1. Au in Fm-3m, Re on Au's site next to a vacancy of Au, in the lowest form on its migration path: RPBE solute local moment 1.9 Bohr magnetons, difference in total spin moment between the defective and perfect supercells, M(defect) − M(perfect) 2.6 Bohr magnetons